Simulation summary

The reaction C2F3O2* → C2F3O* + O* at a full inhibitor layer of CF3COOH (bound by CF3COOH → C2O2F3* + ½ H2; 6.3 per nm²) on clean Ru(0001) (in-plane cell area 1.57 nm²) was studied in r2SCAN+rVV10, where its q_Bader of the reacting Ru atom at the transition state equals 0.25 e, its q_Bader of the reacting C atom at the transition state equals 0.94 e and its q_Bader of the reacting O atom at the transition state equals -0.86 e.